{"formula": "amorphous InGaZnO4 of low density (5.24 g/cm³)", "case": "In atom (bonded to 6 O; 3.60 Å from the defect) at interstitial H (charge -1; as H on metal; nearest metals Ga at 1.6 Å, Zn at 1.8 Å, Ga at 3.0 Å, Zn at 3.2 Å and Ga at 3.3 Å)", "xc": "LAK on r2SCAN geometries", "remark": "such values missed their lab check, which had only other elements; a learned potential made the glass; usually not the lowest form at this charge; the sign means little, as η is near 1", "¹¹⁵In nuclear quadrupole coupling constant (C_Q) [MHz]": -142}